Computed values

[r²SCAN on HSE06 geometries] wurtzite AlN in P63mc, Mg on Al's site next to a vacancy of Al, charge -1, spin 3/2, about Cs symmetry, nucleus: N with 3 Al at 1.86 to 1.89 Å, 3.49 Å from the atom with the most spin, mean of 2 alike (remark: in a test radical the isotropic part was over 25% off the all-electron value): ¹⁴N Fermi contact hyperfine constant = 16.5 MHz, axial part b of the ¹⁴N hyperfine interaction (A∥ = a_iso + 2b) = 11.3 MHz